Simulation summary

Calculations on the (001) surface of MnZnGe (P4/nmm) with r2SCAN meta-GGA yield a work function φ of 4.5 eV.

With r2SCAN meta-GGA, we obtain for La₂Co₂Rh₃B₄(111) surface (Fmmm) a work function φ of 3.0 eV.